Relaxed structures from a DFT study of the reaction O-H* + GeCl4 + NH3 → O-GeCl3* + NH3·HCl (first ligand exchange) on α-cristobalite SiO2(101) with 4.9 single silanols per nm²

They can include metastable forms, forms that only their symmetry keeps from distorting, and reference structures, such as a clean host or a free molecule. Many lattices were held, and may come from another functional. Learned potentials proposed many of the starting structures, and made any amorphous part.

A slab (4 Cl, 1 Ge, 19 H, 1 N, 64 O and 32 Si atoms), relaxed in r2SCAN+rVV10 with the first 40 atoms held:
121
Lattice="12.8567 0 0 -2.0524 12.6918 0 0 0 25" pbc="T T F"
H 7.08 2.814 6
H 3.353 5.987 6
H -0.375 9.16 6
H 8.755 12.333 6
H 1.73 0.184 6.474
H 10.859 3.357 6.474
H 7.132 6.53 6.474
H 3.405 9.703 6.474
O 5.86 1.102 7.332
O 2.133 4.275 7.332
O 11.262 7.448 7.332
O 7.535 10.621 7.332
Si 6.589 2.542 7.355
Si 2.862 5.715 7.355
Si -0.866 8.888 7.355
Si 8.264 12.061 7.355
Si 2.254 0.294 7.843
O 9.266 0.518 7.774
Si 11.383 3.467 7.843
O 5.539 3.691 7.774
Si 7.656 6.64 7.843
O 1.812 6.864 7.774
Si 3.929 9.813 7.843
O 10.942 10.037 7.774
O 0 2.816 7.898
O 9.129 5.989 7.898
O 5.402 9.162 7.898
O 1.675 12.335 7.898
Si 5.232 0.017 8.345
O 2.383 1.84 8.29
Si 1.505 3.19 8.345
O 11.512 5.013 8.29
Si 10.634 6.363 8.345
O 7.785 8.186 8.29
Si 6.907 9.536 8.345
O 4.058 11.358 8.29
O 7.806 2.577 8.414
O 4.078 5.75 8.414
O 0.351 8.923 8.414
O 9.48 12.096 8.414
Si 9.105 1.722 8.838
Si 5.381 4.891 8.849
O 10.411 2.673 8.867
O 6.68 5.85 8.866
Si 1.651 8.067 8.859
O 2.955 9.02 8.867
Si 10.773 11.238 8.851
O -0.773 12.186 8.87
O 5.281 0.62 9.842
O 1.553 3.789 9.846
O 10.688 7.015 9.818
O 6.897 10.18 9.828
O 8.876 1.136 10.315
O 5.21 4.282 10.335
O 10.505 10.679 10.343
O 1.469 7.517 10.372
O 9.289 5.281 11.185
Si 4.657 0.36 11.305
O 0.177 2.085 11.306
Si 0.943 3.511 11.311
Si 10.041 6.713 11.258
O 5.516 8.502 11.284
Si 6.283 9.932 11.301
O 1.791 11.646 11.283
O 3.627 1.568 11.631
O 8.992 7.88 11.623
O -0.09 4.704 11.656
O 5.272 11.11 11.723
Si 9.438 1.318 11.815
Si 5.747 4.493 11.849
O 10.896 0.629 11.928
Si 1.957 7.68 11.911
O -0.322 10.159 11.908
Si 11.057 10.799 11.857
O 7.222 3.879 12.068
O 3.438 7.071 12.118
O 9.628 2.878 12.207
O 5.841 6.061 12.203
Si 8.772 4.242 12.322
Si 1.169 10.596 12.348
O -1.666 12.339 12.35
O 5.792 0.369 12.448
Si 12.399 1.031 12.355
O 2.109 3.521 12.435
O 11.206 6.718 12.381
Si 4.991 7.422 12.373
O 2.032 9.23 12.38
O 7.495 9.924 12.373
O 8.402 0.606 12.801
Si 3.463 2.702 12.775
O 4.727 3.71 12.831
Si -0.339 5.855 12.767
Si 8.77 9.018 12.755
O 10.072 9.978 12.846
O 0.934 6.847 12.851
Si 5.104 12.264 12.87
O 12.478 1.767 13.809
O 8.975 4.929 13.789
O 1.204 11.227 13.848
O 5.172 7.995 13.884
H 1.017 12.166 13.965
H 9.878 4.899 14.138
O 3.294 1.973 14.224
O -0.706 5.16 14.196
H 6.075 8.193 14.173
O 8.397 8.313 14.175
H 8.713 7.412 14.314
H -0.298 4.305 14.377
O 5.075 11.739 14.371
H 12.175 1.25 14.564
H 4.047 2.034 14.817
H 4.414 11.053 14.772
H 3.758 9.075 15.026
H 2.506 10.152 15.133
Cl 8.36 11.985 15.139
N 3.463 9.966 15.417
Cl 8.184 1.963 15.751
H 3.493 9.895 16.427
Ge 9.214 0.309 16.568
Cl 5.874 11.664 17.576
Cl 10.574 1.095 18.009

A slab (4 Cl, 1 Ge, 19 H, 1 N, 64 O and 32 Si atoms), relaxed in r2SCAN+rVV10 with the first 40 atoms held:
121
Lattice="12.8567 0 0 -2.0524 12.6918 0 0 0 25" pbc="T T F"
H 7.08 2.814 6
H 3.353 5.987 6
H -0.375 9.16 6
H 8.755 12.333 6
H 1.73 0.184 6.474
H 10.859 3.357 6.474
H 7.132 6.53 6.474
H 3.405 9.703 6.474
O 5.86 1.102 7.332
O 2.133 4.275 7.332
O 11.262 7.448 7.332
O 7.535 10.621 7.332
Si 6.589 2.542 7.355
Si 2.862 5.715 7.355
Si -0.866 8.888 7.355
Si 8.264 12.061 7.355
Si 2.254 0.294 7.843
O 9.266 0.518 7.774
Si 11.383 3.467 7.843
O 5.539 3.691 7.774
Si 7.656 6.64 7.843
O 1.812 6.864 7.774
Si 3.929 9.813 7.843
O 10.942 10.037 7.774
O 0 2.816 7.898
O 9.129 5.989 7.898
O 5.402 9.162 7.898
O 1.675 12.335 7.898
Si 5.232 0.017 8.345
O 2.383 1.84 8.29
Si 1.505 3.19 8.345
O 11.512 5.013 8.29
Si 10.634 6.363 8.345
O 7.785 8.186 8.29
Si 6.907 9.536 8.345
O 4.058 11.358 8.29
O 7.806 2.577 8.414
O 4.078 5.75 8.414
O 0.351 8.923 8.414
O 9.48 12.096 8.414
Si 9.106 1.726 8.833
Si 5.38 4.892 8.849
O 10.413 2.673 8.866
O 6.679 5.852 8.865
Si 1.65 8.067 8.855
O 2.954 9.021 8.868
Si 10.774 11.237 8.859
O -0.771 12.185 8.868
O 5.283 0.606 9.845
O 10.704 7.023 9.812
O 6.887 10.182 9.827
O 1.543 3.759 9.861
O 8.875 1.153 10.313
O 5.199 4.305 10.34
O 1.465 7.511 10.365
O 10.525 10.684 10.359
O 9.265 5.308 11.153
Si 10.041 6.724 11.246
Si 4.619 0.372 11.292
Si 0.945 3.494 11.339
O 5.469 8.522 11.282
Si 6.281 9.927 11.299
O 1.733 11.669 11.289
O 0.177 2.071 11.371
O 3.633 1.61 11.594
O 8.997 7.898 11.593
O -0.077 4.702 11.667
O 5.289 11.128 11.732
Si 9.444 1.381 11.803
O 10.867 0.642 11.939
Si 5.737 4.505 11.854
Si 1.94 7.673 11.903
Si 11.031 10.803 11.894
O 7.217 3.894 12.037
O -0.341 10.17 11.989
O 3.419 7.066 12.131
O 9.646 2.936 12.188
O 5.836 6.079 12.221
Si 8.759 4.281 12.305
O 5.748 0.335 12.447
Si 12.362 1.031 12.416
O 11.198 6.707 12.374
Si 4.97 7.428 12.366
O 2.04 9.232 12.357
O 7.475 9.892 12.372
Si 1.165 10.594 12.356
O -1.704 12.338 12.392
O 2.107 3.512 12.47
O 8.35 0.723 12.777
Si 3.471 2.697 12.793
O 4.715 3.732 12.83
Si -0.349 5.848 12.777
Si 8.754 8.995 12.763
Si 5.109 12.328 12.805
O 0.913 6.867 12.853
O 10.05 9.958 12.861
O 8.94 5.005 13.754
O 12.375 1.753 13.87
O 5.142 8.038 13.88
O 1.324 11.172 13.88
O 8.358 8.223 14.14
H 1.107 12.098 14.061
O 3.349 1.916 14.208
H 9.775 4.843 14.214
O -0.693 5.17 14.214
H 8.659 7.308 14.229
H 6.058 8.164 14.178
O 5.141 11.793 14.337
H -0.304 4.307 14.401
H 11.791 1.387 14.549
H 4.177 1.815 14.709
H 3.871 9.056 14.866
H 2.558 10.153 14.927
H 4.14 10.698 14.993
Cl 7.919 11.611 15.171
N 3.493 9.917 15.289
Ge 8.1 0.081 15.631
Cl 6.218 1.433 15.718
Cl 9.316 1.919 15.801
H 3.489 9.855 16.304
Cl 5.574 11.742 17.478

A slab (4 Cl, 1 Ge, 19 H, 1 N, 64 O and 32 Si atoms), relaxed in r2SCAN+rVV10 with the first 40 atoms held:
121
Lattice="12.8567 0 0 -2.0524 12.6918 0 0 0 25" pbc="T T F"
H 7.08 2.814 6
H 3.353 5.987 6
H -0.375 9.16 6
H 8.755 12.333 6
H 1.73 0.184 6.474
H 10.859 3.357 6.474
H 7.132 6.53 6.474
H 3.405 9.703 6.474
O 5.86 1.102 7.332
O 2.133 4.275 7.332
O 11.262 7.448 7.332
O 7.535 10.621 7.332
Si 6.589 2.542 7.355
Si 2.862 5.715 7.355
Si -0.866 8.888 7.355
Si 8.264 12.061 7.355
Si 2.254 0.294 7.843
O 9.266 0.518 7.774
Si 11.383 3.467 7.843
O 5.539 3.691 7.774
Si 7.656 6.64 7.843
O 1.812 6.864 7.774
Si 3.929 9.813 7.843
O 10.942 10.037 7.774
O 0 2.816 7.898
O 9.129 5.989 7.898
O 5.402 9.162 7.898
O 1.675 12.335 7.898
Si 5.232 0.017 8.345
O 2.383 1.84 8.29
Si 1.505 3.19 8.345
O 11.512 5.013 8.29
Si 10.634 6.363 8.345
O 7.785 8.186 8.29
Si 6.907 9.536 8.345
O 4.058 11.358 8.29
O 7.806 2.577 8.414
O 4.078 5.75 8.414
O 0.351 8.923 8.414
O 9.48 12.096 8.414
Si 9.107 1.726 8.83
Si 5.376 4.891 8.847
O 10.412 2.676 8.867
O 6.68 5.847 8.867
Si 1.652 8.067 8.851
O 2.954 9.024 8.868
Si 10.774 11.238 8.858
O -0.771 12.185 8.868
O 5.283 0.608 9.847
O 1.548 3.781 9.849
O 10.699 6.99 9.831
O 6.903 10.18 9.831
O 8.881 1.14 10.304
O 5.16 4.294 10.329
O 1.478 7.495 10.353
O 10.532 10.686 10.358
Si 4.647 0.376 11.309
Si 0.969 3.519 11.333
O 9.277 5.319 11.255
Si 10.084 6.718 11.296
O 5.558 8.469 11.281
Si 6.318 9.899 11.306
O 1.766 11.673 11.314
O 0.215 2.088 11.36
O 3.66 1.601 11.639
O 9.056 7.912 11.64
O -0.066 4.71 11.678
Si 9.469 1.341 11.789
Si 5.749 4.459 11.827
O 5.281 11.058 11.751
O 10.911 0.63 11.89
O 7.219 3.801 11.921
Si 1.986 7.664 11.879
Si 11.07 10.816 11.881
O -0.31 10.161 11.954
O 3.468 7.051 12.085
O 9.64 2.891 12.209
O 5.882 6.026 12.211
Si 8.732 4.225 12.309
O 2.091 9.226 12.314
Si 1.194 10.571 12.347
O 5.798 0.337 12.446
Si 12.397 1.037 12.386
O 2.149 3.552 12.439
O 11.25 6.703 12.412
Si 5.021 7.379 12.352
O 7.515 9.915 12.384
O -1.651 12.354 12.367
O 8.401 0.639 12.754
Si 3.478 2.71 12.816
O 4.758 3.703 12.847
Si -0.284 5.849 12.812
O 0.965 6.885 12.846
Si 8.803 9.029 12.783
Si 5.138 12.284 12.797
O 10.091 10.002 12.876
O 12.372 1.754 13.845
O 8.84 4.914 13.78
O 5.174 7.978 13.871
O 1.32 11.083 13.894
H 1.176 12.007 14.134
O 3.264 1.991 14.244
H 6.085 8.096 14.184
O 8.398 8.309 14.185
H -0.415 4.229 14.334
O -0.459 5.19 14.275
O 5.126 11.736 14.328
H 8.822 7.465 14.385
H 11.811 1.345 14.518
H 8.808 4.321 14.539
H 4.034 1.744 14.785
H 3.779 8.909 14.899
H 2.501 10.06 14.904
H 4.085 10.547 14.919
N 3.434 9.804 15.266
Cl 7.786 12.476 15.459
Cl 7.773 2.223 15.737
Ge 7.615 0.042 15.785
Cl 5.279 0.324 16.093
H 3.443 9.826 16.283
Cl 5.585 11.47 17.546

A slab (4 Cl, 1 Ge, 19 H, 1 N, 64 O and 32 Si atoms), relaxed in r2SCAN+rVV10 with the first 40 atoms held:
121
Lattice="12.8567 0 0 -2.0524 12.6918 0 0 0 25" pbc="T T F"
H 7.08 2.814 6
H 3.353 5.987 6
H -0.375 9.16 6
H 8.755 12.333 6
H 1.73 0.184 6.474
H 10.859 3.357 6.474
H 7.132 6.53 6.474
H 3.405 9.703 6.474
O 5.86 1.102 7.332
O 2.133 4.275 7.332
O 11.262 7.448 7.332
O 7.535 10.621 7.332
Si 6.589 2.542 7.355
Si 2.862 5.715 7.355
Si -0.866 8.888 7.355
Si 8.264 12.061 7.355
Si 2.254 0.294 7.843
O 9.266 0.518 7.774
Si 11.383 3.467 7.843
O 5.539 3.691 7.774
Si 7.656 6.64 7.843
O 1.812 6.864 7.774
Si 3.929 9.813 7.843
O 10.942 10.037 7.774
O 0 2.816 7.898
O 9.129 5.989 7.898
O 5.402 9.162 7.898
O 1.675 12.335 7.898
Si 5.232 0.017 8.345
O 2.383 1.84 8.29
Si 1.505 3.19 8.345
O 11.512 5.013 8.29
Si 10.634 6.363 8.345
O 7.785 8.186 8.29
Si 6.907 9.536 8.345
O 4.058 11.358 8.29
O 7.806 2.577 8.414
O 4.078 5.75 8.414
O 0.351 8.923 8.414
O 9.48 12.096 8.414
Si 9.114 1.724 8.843
Si 10.771 11.236 8.85
O 10.41 2.683 8.865
Si 5.378 4.892 8.858
O 6.68 5.849 8.865
Si 1.65 8.065 8.851
O 2.953 9.021 8.869
O -0.771 12.181 8.869
O 1.548 3.853 9.809
O 10.685 7.021 9.814
O 6.92 10.172 9.828
O 5.228 0.587 9.864
O 8.97 1.154 10.345
O 1.46 7.476 10.346
O 10.479 10.668 10.33
O 5.201 4.325 10.363
O 0.243 2.088 11.227
O 9.217 5.344 11.184
Si 0.93 3.555 11.264
Si 10.016 6.75 11.25
O 5.488 8.525 11.287
Si 6.293 9.932 11.29
Si 4.642 0.392 11.361
O 1.782 11.684 11.457
O -0.157 4.701 11.612
O 8.994 7.945 11.601
O 3.659 1.621 11.712
O 5.295 11.146 11.659
Si 9.516 1.404 11.849
O -0.335 10.111 11.841
Si 11.062 10.799 11.833
Si 5.709 4.525 11.893
Si 1.934 7.646 11.882
O 10.978 0.78 12.092
O 7.187 3.912 12.103
O 3.419 7.054 12.114
O 9.613 2.968 12.225
Si 8.728 4.312 12.34
O 5.827 6.098 12.266
O 2.033 9.2 12.321
O -1.606 12.345 12.267
O 5.85 0.407 12.441
Si 12.54 1.074 12.371
O 2.108 3.65 12.359
O 11.176 6.728 12.379
Si 4.957 7.449 12.377
O 7.472 9.94 12.391
Si 1.119 10.545 12.395
Si -0.378 5.841 12.743
O 8.461 0.646 12.803
Si 3.395 2.78 12.824
O 0.906 6.827 12.828
Si 8.772 9.054 12.761
O 10.064 10.023 12.847
Si 5.164 12.314 12.77
O 4.686 3.76 12.878
O -0.083 1.765 13.825
O 8.942 5.018 13.796
O 5.099 8.105 13.877
O 0.989 10.937 13.949
H 0.829 1.754 14.163
H 9.838 4.949 14.16
O -0.734 5.14 14.169
H 6.013 8.222 14.183
O 8.396 8.314 14.162
O 2.953 2.176 14.251
H -0.37 4.261 14.331
H 8.707 7.407 14.277
O 5.166 11.629 14.254
H 1.419 11.697 14.434
H 3.53 1.551 14.754
H 3.868 9.344 14.805
H 2.206 9.668 14.824
Cl 8.174 11.817 15.258
N 3.086 9.728 15.356
H 3.193 10.758 15.546
Ge 6.12 12.205 15.613
Cl 4.537 0.04 15.738
Cl 7.907 1.564 16.012
H 3.01 9.229 16.238
Cl 5.527 10.999 17.261

A slab (4 Cl, 1 Ge, 19 H, 1 N, 64 O and 32 Si atoms), relaxed in r2SCAN+rVV10 with the first 40 atoms held:
121
Lattice="12.8567 0 0 -2.0524 12.6918 0 0 0 25" pbc="T T F"
H 7.08 2.814 6
H 3.353 5.987 6
H -0.375 9.16 6
H 8.755 12.333 6
H 1.73 0.184 6.474
H 10.859 3.357 6.474
H 7.132 6.53 6.474
H 3.405 9.703 6.474
O 5.86 1.102 7.332
O 2.133 4.275 7.332
O 11.262 7.448 7.332
O 7.535 10.621 7.332
Si 6.589 2.542 7.355
Si 2.862 5.715 7.355
Si -0.866 8.888 7.355
Si 8.264 12.061 7.355
Si 2.254 0.295 7.843
O 9.267 0.518 7.774
Si 11.383 3.467 7.843
O 5.539 3.691 7.774
Si 7.656 6.64 7.843
O 1.812 6.864 7.774
Si 3.929 9.813 7.843
O 10.941 10.037 7.774
O 0 2.816 7.898
O 9.129 5.989 7.898
O 5.402 9.162 7.898
O 1.675 12.335 7.898
Si 5.232 0.017 8.345
O 2.383 1.84 8.29
Si 1.505 3.19 8.345
O 11.512 5.013 8.29
Si 10.634 6.363 8.345
O 7.785 8.186 8.29
Si 6.907 9.536 8.345
O 4.058 11.358 8.29
O 7.806 2.577 8.414
O 4.078 5.75 8.414
O 0.351 8.923 8.414
O 9.481 12.096 8.414
Si 10.782 11.239 8.849
Si 9.107 1.718 8.852
O 10.407 2.677 8.865
Si 5.377 4.894 8.855
O 6.682 5.846 8.867
Si 1.648 8.066 8.851
O 2.955 9.016 8.868
O -0.774 12.196 8.865
O 5.267 0.645 9.831
O 1.535 3.84 9.82
O 10.626 7.006 9.828
O 6.942 10.161 9.828
O 8.937 1.121 10.344
O 1.41 7.502 10.346
O 10.603 10.659 10.347
O 5.167 4.343 10.36
O 0.051 2.183 11.209
O 1.758 11.652 11.228
Si 4.6 0.377 11.272
Si 0.855 3.59 11.255
O 9.192 5.367 11.293
Si 9.982 6.78 11.289
O 5.467 8.52 11.268
Si 6.262 9.935 11.268
O 3.578 1.586 11.601
O -0.156 4.799 11.595
O 5.246 11.154 11.557
O 8.974 7.991 11.653
Si 9.398 1.348 11.88
Si 5.644 4.533 11.898
Si 1.923 7.677 11.871
Si 11.088 10.895 11.874
O 3.394 7.039 12.024
O 7.117 3.914 12.106
O -0.31 10.26 12.138
O 10.874 0.751 12.167
O 9.498 2.921 12.221
O -1.632 12.467 12.22
O 5.755 6.089 12.328
O 2.067 9.237 12.285
O 5.738 0.37 12.423
Si 12.426 1.139 12.356
O 2.012 3.575 12.385
Si 8.657 4.29 12.385
O 11.167 6.798 12.388
Si 4.912 7.465 12.375
O 7.419 9.961 12.4
Si 1.241 10.623 12.377
Si 3.336 2.714 12.739
O 8.355 0.554 12.826
O 4.6 3.718 12.834
Si -0.388 5.913 12.752
O 0.894 6.895 12.845
Si 8.768 9.142 12.778
O 10.014 10.168 12.836
Si 5.037 12.228 12.765
O -0.171 1.816 13.82
O 1.466 11.323 13.834
O 8.821 4.895 13.886
O 5.104 8.094 13.86
H 4.869 9.021 14
H 0.749 1.796 14.129
O 2.986 1.988 14.158
H 9.725 5.061 14.191
O -0.747 5.183 14.161
H 2.358 11.253 14.203
O 4.816 11.449 14.16
H 3.34 1.101 14.295
H -0.417 4.288 14.3
O 8.621 8.535 14.278
H 8.007 7.801 14.389
H 5.665 11.33 14.734
H 7.708 11.87 15.01
Cl 6.624 2.466 15.113
H 7.54 10.275 15.317
Cl 10.094 2.092 15.485
N 7.103 11.185 15.455
Ge 8.256 2.538 16.444
H 7.114 11.389 16.449
Cl 8.386 4.44 17.354
Cl 7.954 1.069 17.955

A slab (4 Cl, 1 Ge, 19 H, 1 N, 64 O and 32 Si atoms), relaxed in r2SCAN+rVV10 with the first 40 atoms held:
121
Lattice="12.8567 0 0 -2.0524 12.6918 0 0 0 25" pbc="T T F"
H 7.08 2.814 6
H 3.353 5.987 6
H -0.375 9.16 6
H 8.755 12.333 6
H 1.73 0.184 6.474
H 10.859 3.357 6.474
H 7.132 6.53 6.474
H 3.405 9.703 6.474
O 5.86 1.102 7.332
O 2.133 4.275 7.332
O 11.262 7.448 7.332
O 7.535 10.621 7.332
Si 6.589 2.542 7.355
Si 2.862 5.715 7.355
Si -0.866 8.888 7.355
Si 8.264 12.061 7.355
Si 2.254 0.295 7.843
O 9.267 0.518 7.774
Si 11.383 3.467 7.843
O 5.539 3.691 7.774
Si 7.656 6.64 7.843
O 1.812 6.864 7.774
Si 3.929 9.813 7.843
O 10.941 10.037 7.774
O 0 2.816 7.898
O 9.129 5.989 7.898
O 5.402 9.162 7.898
O 1.675 12.335 7.898
Si 5.232 0.017 8.345
O 2.383 1.84 8.29
Si 1.505 3.19 8.345
O 11.512 5.013 8.29
Si 10.634 6.363 8.345
O 7.785 8.186 8.29
Si 6.907 9.536 8.345
O 4.058 11.358 8.29
O 7.806 2.577 8.414
O 4.078 5.75 8.414
O 0.351 8.923 8.414
O 9.481 12.096 8.414
Si 9.108 1.721 8.852
O 10.409 2.677 8.863
Si 5.378 4.891 8.854
O 6.679 5.849 8.866
Si 1.651 8.067 8.853
O 2.956 9.019 8.868
Si 10.778 11.238 8.85
O -0.773 12.191 8.867
O 5.263 0.641 9.831
O 1.544 3.84 9.819
O 10.664 7.011 9.821
O 6.897 10.164 9.834
O 5.185 4.307 10.349
O 10.553 10.662 10.341
O 8.936 1.152 10.353
O 1.446 7.502 10.355
O 0.102 2.149 11.21
O 9.17 5.357 11.206
Si 4.597 0.393 11.276
Si 0.871 3.574 11.254
Si 9.977 6.761 11.253
O 5.453 8.537 11.309
Si 6.249 9.952 11.297
O 1.745 11.675 11.256
O 3.573 1.607 11.584
O -0.163 4.77 11.583
O 8.971 7.973 11.593
O 5.254 11.172 11.651
Si 9.415 1.388 11.883
Si 5.655 4.515 11.886
Si 1.911 7.692 11.894
Si 11.059 10.861 11.866
O -0.329 10.227 12.049
O 10.884 0.773 12.144
O 7.133 3.917 12.136
O 3.379 7.069 12.133
O 9.537 2.959 12.242
O -1.659 12.425 12.247
O 5.762 6.085 12.254
O 2.027 9.247 12.321
O 5.746 0.424 12.411
Si 12.438 1.123 12.361
O 2.024 3.597 12.39
Si 8.676 4.319 12.357
O 11.132 6.75 12.387
Si 4.921 7.454 12.395
O 7.432 9.954 12.401
Si 1.197 10.638 12.383
Si 3.342 2.719 12.739
Si -0.405 5.883 12.735
O 8.358 0.633 12.835
O 4.608 3.723 12.836
O 0.86 6.889 12.835
Si 8.749 9.088 12.751
O 10.02 10.085 12.835
Si 5.05 12.311 12.799
O -0.16 1.821 13.815
O 8.905 5.026 13.811
O 1.392 11.341 13.832
O 5.077 8.065 13.9
H 0.763 1.803 14.118
O 2.98 1.976 14.145
O -0.746 5.149 14.149
H 9.809 4.97 14.157
H 5.978 8.263 14.193
O 8.437 8.359 14.173
H 3.33 1.084 14.272
H -0.407 4.254 14.275
H 8.726 7.443 14.272
O 4.925 11.68 14.28
H 1.961 10.828 14.472
H 4.11 11.206 14.497
H 3.641 9.127 14.98
Cl -0.606 8.631 15.144
N 2.958 9.727 15.447
Cl -1.888 11.842 15.65
H 2.164 9.133 15.674
H 3.36 10.008 16.336
Ge -1.276 10.048 16.573
Cl 9.984 9.22 17.681
Cl 0.355 10.46 17.875

A slab (4 Cl, 1 Ge, 19 H, 1 N, 64 O and 32 Si atoms), relaxed in r2SCAN+rVV10 with the first 40 atoms held:
121
Lattice="12.8567 0 0 -2.0524 12.6918 0 0 0 25" pbc="T T F"
H 7.08 2.814 6
H 3.353 5.987 6
H -0.375 9.16 6
H 8.755 12.333 6
H 1.73 0.184 6.474
H 10.859 3.357 6.474
H 7.132 6.53 6.474
H 3.405 9.703 6.474
O 5.86 1.102 7.332
O 2.133 4.275 7.332
O 11.262 7.448 7.332
O 7.535 10.621 7.332
Si 6.589 2.542 7.355
Si 2.862 5.715 7.355
Si -0.866 8.888 7.355
Si 8.264 12.061 7.355
Si 2.254 0.295 7.843
O 9.267 0.518 7.774
Si 11.383 3.467 7.843
O 5.539 3.691 7.774
Si 7.656 6.64 7.843
O 1.812 6.864 7.774
Si 3.929 9.813 7.843
O 10.941 10.037 7.774
O 0 2.816 7.898
O 9.129 5.989 7.898
O 5.402 9.162 7.898
O 1.675 12.335 7.898
Si 5.232 0.017 8.345
O 2.383 1.84 8.29
Si 1.505 3.19 8.345
O 11.512 5.013 8.29
Si 10.634 6.363 8.345
O 7.785 8.186 8.29
Si 6.907 9.536 8.345
O 4.058 11.358 8.29
O 7.806 2.577 8.414
O 4.078 5.75 8.414
O 0.351 8.923 8.414
O 9.481 12.096 8.414
Si 9.11 1.723 8.844
Si 10.777 11.238 8.849
O 10.409 2.68 8.863
Si 5.378 4.891 8.856
O 6.679 5.848 8.866
Si 1.649 8.067 8.855
O 2.958 9.016 8.868
O -0.774 12.189 8.867
O 5.282 0.624 9.84
O 1.546 3.84 9.819
O 10.662 7.015 9.819
O 6.901 10.15 9.842
O 8.948 1.143 10.341
O 10.528 10.662 10.335
O 5.187 4.306 10.353
O 1.433 7.511 10.359
O 0.111 2.143 11.205
O 9.151 5.373 11.2
O 1.756 11.643 11.237
Si 4.603 0.358 11.279
Si 0.882 3.567 11.257
Si 9.973 6.767 11.25
O 5.466 8.526 11.339
Si 6.259 9.938 11.307
O 3.585 1.579 11.578
O -0.154 4.758 11.596
O 8.973 7.983 11.599
O 5.273 11.169 11.654
Si 9.439 1.404 11.86
Si 5.653 4.503 11.894
Si 1.901 7.698 11.899
Si 11.064 10.852 11.85
O -0.332 10.198 11.989
O 10.895 0.774 12.146
O 7.136 3.911 12.14
O 3.369 7.063 12.108
O 9.558 2.976 12.205
O -1.646 12.415 12.234
Si 8.679 4.323 12.348
O 5.747 6.07 12.275
O 2.018 9.245 12.345
O 5.739 0.377 12.438
Si 12.456 1.114 12.355
O 2.039 3.573 12.389
O 11.127 6.739 12.384
Si 4.905 7.441 12.411
O 7.437 9.964 12.42
Si 1.178 10.636 12.383
Si 3.35 2.684 12.739
Si -0.406 5.879 12.737
O 8.367 0.666 12.812
O 4.617 3.689 12.838
O 0.856 6.885 12.838
Si 8.759 9.095 12.758
O 10.028 10.092 12.837
Si 5.075 12.32 12.781
O -0.141 1.803 13.813
O 8.922 5.006 13.81
O 1.297 11.371 13.81
O 5.019 8.039 13.922
H 0.782 1.784 14.115
O 2.992 1.919 14.133
H 9.834 4.966 14.134
H 3.268 0.991 14.203
O -0.762 5.151 14.152
O 8.448 8.379 14.187
H -0.399 4.268 14.296
H 8.781 7.483 14.319
H 5.913 8.186 14.257
O 4.966 11.691 14.281
H 1.836 10.847 14.523
H 5.811 11.634 14.738
H 3.241 9.263 15.014
Cl -0.617 8.638 15.165
N 2.796 10.037 15.502
H 3.539 10.695 15.714
Cl 10.92 11.839 15.65
H 2.403 9.686 16.368
Ge -1.392 10.017 16.566
Cl 9.779 9.179 17.534
Cl 0.107 10.406 18.025

A slab (4 Cl, 1 Ge, 19 H, 1 N, 64 O and 32 Si atoms), relaxed in r2SCAN+rVV10 with the first 40 atoms held:
121
Lattice="12.8567 0 0 -2.0524 12.6918 0 0 0 25" pbc="T T F"
H 7.08 2.814 6
H 3.353 5.987 6
H -0.375 9.16 6
H 8.755 12.333 6
H 1.73 0.184 6.474
H 10.859 3.357 6.474
H 7.132 6.53 6.474
H 3.405 9.703 6.474
O 5.86 1.102 7.332
O 2.133 4.275 7.332
O 11.262 7.448 7.332
O 7.535 10.621 7.332
Si 6.589 2.542 7.355
Si 2.862 5.715 7.355
Si -0.866 8.888 7.355
Si 8.264 12.061 7.355
Si 2.254 0.294 7.843
O 9.266 0.518 7.774
Si 11.383 3.467 7.843
O 5.539 3.691 7.774
Si 7.656 6.64 7.843
O 1.812 6.864 7.774
Si 3.929 9.813 7.843
O 10.942 10.037 7.774
O 0 2.816 7.898
O 9.129 5.989 7.898
O 5.402 9.162 7.898
O 1.675 12.335 7.898
Si 5.232 0.017 8.345
O 2.383 1.84 8.29
Si 1.505 3.19 8.345
O 11.512 5.013 8.29
Si 10.634 6.363 8.345
O 7.785 8.186 8.29
Si 6.907 9.536 8.345
O 4.058 11.358 8.29
O 7.806 2.577 8.414
O 4.078 5.75 8.414
O 0.351 8.923 8.414
O 9.48 12.096 8.414
Si 10.782 11.239 8.849
Si 9.107 1.718 8.854
O 10.407 2.677 8.866
Si 5.377 4.894 8.856
O 6.683 5.847 8.867
Si 1.647 8.065 8.851
O 2.955 9.015 8.868
O -0.774 12.197 8.865
O 5.266 0.645 9.831
O 1.534 3.839 9.82
O 10.629 7.007 9.827
O 6.945 10.16 9.829
O 8.934 1.126 10.348
O 1.401 7.5 10.343
O 10.607 10.656 10.346
O 5.173 4.348 10.365
O 0.051 2.184 11.214
O 1.76 11.653 11.232
Si 4.601 0.378 11.273
Si 0.856 3.59 11.256
O 9.203 5.359 11.289
Si 9.986 6.776 11.287
O 5.473 8.517 11.268
Si 6.267 9.931 11.271
O 3.58 1.587 11.605
O -0.155 4.799 11.598
O 5.25 11.15 11.562
O 8.972 7.982 11.652
Si 9.398 1.346 11.885
Si 5.647 4.539 11.904
Si 1.924 7.673 11.864
Si 11.092 10.892 11.873
O 3.394 7.03 12.002
O 7.121 3.924 12.117
O -0.306 10.258 12.141
O 10.875 0.748 12.164
O 9.496 2.917 12.237
O -1.63 12.464 12.215
O 5.754 6.093 12.339
O 2.072 9.232 12.277
O 5.741 0.371 12.421
Si 12.427 1.135 12.357
O 2.014 3.578 12.386
Si 8.664 4.292 12.391
O 11.171 6.801 12.386
Si 4.905 7.467 12.374
O 7.424 9.954 12.404
Si 1.247 10.618 12.378
Si 3.338 2.717 12.741
O 8.357 0.548 12.831
O 4.604 3.719 12.836
Si -0.386 5.916 12.752
O 0.9 6.894 12.846
Si 8.774 9.134 12.776
O 10.016 10.165 12.832
Si 5.037 12.225 12.767
O -0.173 1.804 13.824
O 1.477 11.307 13.839
O 8.841 4.913 13.886
O 5.065 8.104 13.858
H 4.836 9.034 13.987
H 0.747 1.783 14.133
O 2.983 1.998 14.162
H 9.751 5.044 14.189
O -0.754 5.192 14.162
H 2.374 11.246 14.198
O 4.806 11.447 14.161
H 3.367 1.128 14.324
H -0.392 4.313 14.325
O 8.636 8.521 14.275
H 8.128 7.708 14.372
H 5.653 11.308 14.736
H 7.703 11.806 15.041
Cl 6.626 2.46 15.125
H 7.49 10.209 15.312
Cl 10.082 2.046 15.525
N 7.076 11.127 15.464
Ge 8.239 2.473 16.484
H 7.078 11.309 16.462
Cl 8.374 4.353 17.44
Cl 7.903 0.969 17.951
